Simulation summary

Compound	Symmetry	Case	Method	Remark	Near-Fermi-level density of states (DOS, window half-width ≈ 0.2 eV) [states/eV per atom]
TiTa5W6	Immm	(001) surface, 13.6 Å film	r²SCAN	-	0.936
SrZrPd₂	P4/mmm, no. 123	(110) surface plane, d_slab = 4.8 Å	r²SCAN	doubtful	0.675
W₂IrPt	P4/mmm, no. 123	(110) surface plane, d_slab = 5.8 Å	PBEsol	doubtful	1.037
Cu₂GeTe₃	Imm2, no. 44	(010) surface plane, d_slab = 18.8 Å	HSE06	-	0.067